DFT results

According to HSE06, Mg_Tl in Pd3Tl2Se4 in Fmmm (on 1 of 8 sublattice sites) has a calculated widest DOS gap near the Fermi level E_F of 0.627 eV and a calculated E_gap (HOMO-LUMO) of 0.000 eV.

According to PBEsol, Ag3LiCl4 in I-42m has a mean atomic volume of 24.0 Å³/atom.

At the HSE06 level, MgSr2S3 in P-3m1 shows a formation energy from the elements of -2.02 eV per atom.

At the r²SCAN+rVV10 level, Zn3Ni2PtZr3 in P-62m shows a mean atomic volume of 15.9 Å³/atom.

According to rev-vdW-DF2, CdTa11Se24 in P31m has a density of states N(E) averaged over approximately E_F ± 0.4 eV of 0.636 states/eV per atom.

According to PBEsol, a neutral He interstitial in La2Pd3Zn4Al in P-4m2 (30-atom cell) has a density of states N(E) averaged over approximately E_F ± 0.4 eV of 0.511 states/eV per atom.

At the r2SCAN level, GaMoO4 in I41/a (remark: doubtful: two programs disagree under PBEsol) shows a largest atomic spin magnetic moment of 0.925 μB.

According to HSE06, neutral V_In in a sheet of InSb2Se (supercell size: 36 atoms, reference: pure elements) (remark: doubtful: it includes the strain energy of another functional's geometry) has a formation energy E_f of 1.40 eV.

At the MACE-MPA-0 (machine-learned potential) level, Al3PtWNb in R3m shows a G_H of 72.74 GPa, a Young's modulus (Voigt–Reuss–Hill average) of 194.1 GPa, a mixing energy relative to W2PtAl3 and Nb2PtAl3 in the R-3m structure of 6.649 meV per atom, a ν_H of 0.334, a longitudinal wave velocity of the polycrystalline aggregate of 5.338 km/s and a S-wave velocity of the polycrystalline material of 2.665 km/s.

According to PBEsol+DMFT, Cd_Cu in CuSiO3 in Pmma (on 1 of 8 sublattice sites) (remark: not the ground state) has a long-time d-shell moment in the paramagnet (maximum over sites) of 0.861 μB and a largest instantaneous d-shell magnetic moment of 0.939 μB.

At the PBEsol+DMFT level, a FeReP(010) slab in Pnma (5.6 Å thick film) shows a long-time d-shell moment in the paramagnet (maximum over sites) of 1.048 μB, a largest instantaneous d-shell magnetic moment of 1.976 μB and a mass enhancement m*/m of 1.815.

At the PBEsol level, a neutral Pd vacancy in TaPd in P4/mmm (32-atom cell) shows a density of states N(E) averaged over approximately E_F ± 0.4 eV of 0.736 states/eV per atom.

According to MACE-MPA-0 (machine-learned potential), Ni2PdCo3 in P3m1 has a bulk modulus of 196 GPa.

At the PBEsol level, Cd substituting for Ag in AgInSe2 in R-3m (1 in 7) shows a density of states N(E) averaged over approximately E_F ± 0.4 eV of 0.284 states/eV per atom.

According to MACE-MPA-0 (machine-learned potential), Sn3Nb6Hf6Si in R-3 has a bulk modulus of 118 GPa.

According to WC, Cu6AlLi in P4/mmm (remark: doubtful: it includes the strain energy of another functional's geometry) has a mixing energy relative to LiCu3 and AlCu3 in the Pm-3m structure of -14.24 meV per atom.